RuWO5 (space group Amm2, #38) by r²SCAN+rVV10 => density of states within about 0.4 eV of the Fermi level 0.234 states/eV per atom
Sc4Nb4BiAs3 (space group Amm2, #38) by r²SCAN-L (remark: doubtful: it includes the strain energy of another functional's geometry) => energy of mixing from ScNbBi and ScNbAs in the I4/mmm structure 41.24 meV/atom